Within DD-PBE0 on HSE06 geometries, C on P's site next to P on In's site in zinc-blende InP in F-43m (charge 0, spin 1/2, about Cs symmetry, nucleus: P with 1 C at 1.79 Å and 2 P at 2.37 to 2.38 Å, part of the defect, 2.6 Å from the atom with the most spin) (remark: the isotropic part lacks core polarization) is found to have an isotropic ³¹P hyperfine coupling constant of 2146 MHz and a ³¹P anisotropic hyperfine coupling constant b (A∥ = a + 2b) of 35.4 MHz.

Within PBEsol on HSE06 geometries, As at the Ga position in zinc-blende GaP (charge -1, spin 1/2, about C3v symmetry, nucleus: P with 4 Ga at 2.36 to 2.37 Å, 3.68 Å from the atom with the most spin, mean of 3 alike) (remark: a mean over unlike nuclei or directions; the isotropic part lacks core polarization; in a test radical the isotropic part was over 25% off the all-electron value) is found to have an isotropic ³¹P hyperfine coupling constant of 28.9 MHz and a ³¹P anisotropic hyperfine coupling constant b (A∥ = a + 2b) of 1.53 MHz.